Calculations on HfVMo (Imma) with r²SCAN yield a spectral reflectance R(λ) at 450 nm of 63 %, a spectral reflectance R(λ) at 550 nm of 65 %, a spectral reflectance R(λ) at 633 nm of 62 % and a spectral reflectance R(λ) at 650 nm of 62 %.
With r²SCAN, we obtain for Ti2AuC (Cmcm) a spectral reflectance R(λ) at 450 nm of 46 %, a spectral reflectance R(λ) at 550 nm of 50 %, a spectral reflectance R(λ) at 633 nm of 54 % and a spectral reflectance R(λ) at 650 nm of 53 %.
With r²SCAN, we obtain for YPd5Ga7 (Imm2) a spectral reflectance R(λ) at 450 nm of 50 %, a spectral reflectance R(λ) at 550 nm of 53 %, a spectral reflectance R(λ) at 633 nm of 58 % and a spectral reflectance R(λ) at 650 nm of 59 %.
Calculations on Y4GePSe2 (P2/m) with r²SCAN yield a spectral reflectance R(λ) at 450 nm of 29 %, a spectral reflectance R(λ) at 550 nm of 30 %, a spectral reflectance R(λ) at 633 nm of 32 % and a spectral reflectance R(λ) at 650 nm of 32 %.
Calculations on Fe2RhAl3 (P4/mmm) with r²SCAN yield a spectral reflectance R(λ) at 450 nm of 46 %, a spectral reflectance R(λ) at 550 nm of 51 %, a spectral reflectance R(λ) at 633 nm of 51 % and a spectral reflectance R(λ) at 650 nm of 52 %.
With r²SCAN, we obtain for Ta5Mo (C2/m) a spectral reflectance R(λ) at 450 nm of 49 %, a spectral reflectance R(λ) at 550 nm of 46 %, a spectral reflectance R(λ) at 633 nm of 49 % and a spectral reflectance R(λ) at 650 nm of 51 %.
Calculations on MgZn12 (I4/mmm) with r²SCAN yield a spectral reflectance R(λ) at 450 nm of 82 %, a spectral reflectance R(λ) at 550 nm of 81 %, a spectral reflectance R(λ) at 633 nm of 80 % and a spectral reflectance R(λ) at 650 nm of 80 %.
With r²SCAN, we obtain for TmRuGe (Pnma) a spectral reflectance R(λ) at 450 nm of 45 %, a spectral reflectance R(λ) at 550 nm of 47 %, a spectral reflectance R(λ) at 633 nm of 49 % and a spectral reflectance R(λ) at 650 nm of 51 %.
With r²SCAN, we obtain for HfNiRh2 (P4/mmm) a spectral reflectance R(λ) at 450 nm of 59 %, a spectral reflectance R(λ) at 550 nm of 51 %, a spectral reflectance R(λ) at 633 nm of 45 % and a spectral reflectance R(λ) at 650 nm of 44 %.
Calculations on Ni4Rh (I4/m) with r²SCAN yield a spectral reflectance R(λ) at 450 nm of 70 %, a spectral reflectance R(λ) at 550 nm of 68 %, a spectral reflectance R(λ) at 633 nm of 71 % and a spectral reflectance R(λ) at 650 nm of 71 %.
Calculations on Y2NiCu2 (C2/m) with r²SCAN yield a spectral reflectance R(λ) at 450 nm of 55 %, a spectral reflectance R(λ) at 550 nm of 58 %, a spectral reflectance R(λ) at 633 nm of 60 % and a spectral reflectance R(λ) at 650 nm of 61 %.
With r²SCAN, we obtain for ScMgFe4 (F-43m) a spectral reflectance R(λ) at 450 nm of 50 %, a spectral reflectance R(λ) at 550 nm of 52 %, a spectral reflectance R(λ) at 633 nm of 56 % and a spectral reflectance R(λ) at 650 nm of 59 %.
With r²SCAN, we obtain for Ba2MgIn6 (P-3m1) a spectral reflectance R(λ) at 450 nm of 60 %, a spectral reflectance R(λ) at 550 nm of 64 %, a spectral reflectance R(λ) at 633 nm of 64 % and a spectral reflectance R(λ) at 650 nm of 64 %.
With r²SCAN, we obtain for Y6Pd2Ag (Immm) a spectral reflectance R(λ) at 450 nm of 54 %, a spectral reflectance R(λ) at 550 nm of 57 %, a spectral reflectance R(λ) at 633 nm of 56 % and a spectral reflectance R(λ) at 650 nm of 57 %.
Calculations on ordered Mg1.5Hg1.5Pd (P-62m) with r²SCAN yield a spectral reflectance R(λ) at 450 nm of 72 %, a spectral reflectance R(λ) at 550 nm of 77 %, a spectral reflectance R(λ) at 633 nm of 81 % and a spectral reflectance R(λ) at 650 nm of 81 %.
Calculations on Y5ScAl6 (Immm) with r²SCAN yield a spectral reflectance R(λ) at 450 nm of 59 %, a spectral reflectance R(λ) at 550 nm of 61 %, a spectral reflectance R(λ) at 633 nm of 60 % and a spectral reflectance R(λ) at 650 nm of 60 %.
Calculations on CaLaPt2Zn4 (Amm2) with r²SCAN yield a spectral reflectance R(λ) at 450 nm of 52 %, a spectral reflectance R(λ) at 550 nm of 53 %, a spectral reflectance R(λ) at 633 nm of 59 % and a spectral reflectance R(λ) at 650 nm of 59 %.
With r²SCAN, we obtain for CaAu4Zn2Al (R-3m) a spectral reflectance R(λ) at 450 nm of 69 %, a spectral reflectance R(λ) at 550 nm of 65 %, a spectral reflectance R(λ) at 633 nm of 72 % and a spectral reflectance R(λ) at 650 nm of 73 %.
Calculations on MgZr2Al (P4/mmm) with r²SCAN yield a spectral reflectance R(λ) at 450 nm of 54 %, a spectral reflectance R(λ) at 550 nm of 52 %, a spectral reflectance R(λ) at 633 nm of 55 % and a spectral reflectance R(λ) at 650 nm of 56 %.
Calculations on NiRh4Pd (P4/mmm) with r²SCAN yield a spectral reflectance R(λ) at 450 nm of 74 %, a spectral reflectance R(λ) at 550 nm of 77 %, a spectral reflectance R(λ) at 633 nm of 78 % and a spectral reflectance R(λ) at 650 nm of 79 %.
With r²SCAN, we obtain for V6W5Al (Immm) a spectral reflectance R(λ) at 450 nm of 53 %, a spectral reflectance R(λ) at 550 nm of 56 %, a spectral reflectance R(λ) at 633 nm of 60 % and a spectral reflectance R(λ) at 650 nm of 61 %.
With r²SCAN, we obtain for Ca4Pd3Ag2 (C2/m) a spectral reflectance R(λ) at 450 nm of 42 %, a spectral reflectance R(λ) at 550 nm of 56 %, a spectral reflectance R(λ) at 633 nm of 61 % and a spectral reflectance R(λ) at 650 nm of 61 %.
With r²SCAN, we obtain for Rh3Ir4Pt2 (C2/m) a spectral reflectance R(λ) at 450 nm of 76 %, a spectral reflectance R(λ) at 550 nm of 78 %, a spectral reflectance R(λ) at 633 nm of 78 % and a spectral reflectance R(λ) at 650 nm of 78 %.
With r²SCAN, we obtain for Ca2Pt3AlGe4 (P-4m2) a spectral reflectance R(λ) at 450 nm of 36 %, a spectral reflectance R(λ) at 550 nm of 43 %, a spectral reflectance R(λ) at 633 nm of 53 % and a spectral reflectance R(λ) at 650 nm of 55 %.
With r²SCAN, we obtain for SrPdSn2 (Cmcm) a spectral reflectance R(λ) at 450 nm of 44 %, a spectral reflectance R(λ) at 550 nm of 44 %, a spectral reflectance R(λ) at 633 nm of 50 % and a spectral reflectance R(λ) at 650 nm of 51 %.
Calculations on La4BiTe2Se (P2/m) with r2SCAN+rVV10 yield a spectral reflectance R(λ) at 450 nm of 27 %, a spectral reflectance R(λ) at 550 nm of 26 %, a spectral reflectance R(λ) at 633 nm of 22 % and a spectral reflectance R(λ) at 650 nm of 21 %.
With r²SCAN, we obtain for Gd2TcGa6 (Fm-3m) a spectral reflectance R(λ) at 450 nm of 43 %, a spectral reflectance R(λ) at 550 nm of 51 %, a spectral reflectance R(λ) at 633 nm of 46 % and a spectral reflectance R(λ) at 650 nm of 46 %.
Calculations on La2AgAl6Si4 (R-3m) with r²SCAN yield a spectral reflectance R(λ) at 450 nm of 49 %, a spectral reflectance R(λ) at 550 nm of 48 %, a spectral reflectance R(λ) at 633 nm of 49 % and a spectral reflectance R(λ) at 650 nm of 50 %.
Calculations on SbTe5 (P2/m) with r2SCAN+rVV10 yield a spectral reflectance R(λ) at 450 nm of 80 %, a spectral reflectance R(λ) at 550 nm of 81 %, a spectral reflectance R(λ) at 633 nm of 81 % and a spectral reflectance R(λ) at 650 nm of 81 %.
Calculations on Y2Ga2Sn (P4/mbm) with r²SCAN yield a spectral reflectance R(λ) at 450 nm of 56 %, a spectral reflectance R(λ) at 550 nm of 55 %, a spectral reflectance R(λ) at 633 nm of 55 % and a spectral reflectance R(λ) at 650 nm of 54 %.
Calculations on C40 tantalum disilicide (P6422) with r²SCAN yield a spectral reflectance R(λ) at 450 nm of 54 %, a spectral reflectance R(λ) at 550 nm of 51 %, a spectral reflectance R(λ) at 633 nm of 46 % and a spectral reflectance R(λ) at 650 nm of 46 %.
Calculations on Au3Zn4 (R-3m) with r²SCAN yield a spectral reflectance R(λ) at 450 nm of 55 %, a spectral reflectance R(λ) at 550 nm of 77 %, a spectral reflectance R(λ) at 633 nm of 82 % and a spectral reflectance R(λ) at 650 nm of 83 %.